Task: estimate the r²SCAN+rVV10 result for a Pca2_1 Hf₀.₅Zr₀.₅O₂ (101) slab in vacuum (10 cation layers) (polar axis c, Hf and Zr in alternate planes, bare) (remark: not checked against measurements).
Answer: effective coordination number (ECN) in cation layer 7, counting from the positively polarised face 6.4, effective coordination number (ECN) in cation layer 8, counting from the positively polarised face 6.4, effective coordination number (ECN) in cation layer 9, counting from the positively polarised face 6.1 and effective coordination number (ECN) in cation layer 10, counting from the positively polarised face 4.8

Q: What does r²SCAN+rVV10 give for a Pca2_1 HfO₂ (011) slab in vacuum (8 cation layers) (polar axis c, 1×2 cell, with 1 × (F⁻ added on the positive face and O replaced by F on the negative face) per 74 Å² cell) (remark: not checked against measurements)?
A: The effective coordination number (ECN) in cation layer 7, counting from the positively polarised face is 6.5 and the effective coordination number (ECN) in cation layer 8, counting from the positively polarised face is 5.3.

Task: estimate the r²SCAN+rVV10 result for a Pca2_1 ZrO₂ (101) slab in vacuum (8 cation layers) (polar axis c, with 1 H2O taken up on each face per 37 Å² cell) (remark: not checked against measurements; it may have no barrier to the lower form; only metastable).
Answer: effective coordination number (ECN) in cation layer 7, counting from the positively polarised face 6.3 and effective coordination number (ECN) in cation layer 8, counting from the positively polarised face 5.3